When He_i at the 30° Si-core Shockley partial in the basal plane of SiC (carborundum) (#186) (4H polytype, Burgers vector 1/3⟨1-100⟩, line along ⟨11-20⟩, glide plane (0001), core structure: glide set, with its core atoms paired along the line, one defect per 12.3 Å of line) is calculated with r2SCAN, the nearest-neighbor distance of He at the dislocation core, charge state 0 is 2.11 Å, the Loewdin partial charge of the helium atom at the dislocation core, for overall defect charge 0 is 0.06 e, the distance of the lowest-energy site from the dislocation core centre, charge state 0 is 0.8 Å and the ΔV/V (Voronoi) of its most favorable site in the clean core (q = 0) is 6.3 %.

We ran r2SCAN on He interstitial at the perfect screw (0°) dislocation in Ge (germanium) (#227) (Burgers vector 1/2⟨110⟩, line along ⟨110⟩, core structure: glide set, reconstructed with a double period, one defect per 16.1 Å of line) and found that its shortest interatomic distance from He in the bulk crystal (charge state 0) is 2.51 Å, its Löwdin charge of He in the bulk, charge state 0 is 0.05 e and its relaxation volume in the bulk, charge state 0 is 4.7 Å3.

When the He interstitial at a ⟨100⟩ edge dislocation in Mo (molybdenum) (#229) (dislocation with b = ⟨100⟩ lying along ⟨011⟩ in the (011) slip plane, defect–image distance 8.9 Å along the line) is calculated with PBEsol, the bulk value of the shortest He bond length is 1.89 Å and the q_Löwdin(He), bulk is 0.23 e.